KCuHfTeSe2 in Cmcm
functional: r²SCAN+rVV10
magnetic moment: 0.00 μB per atom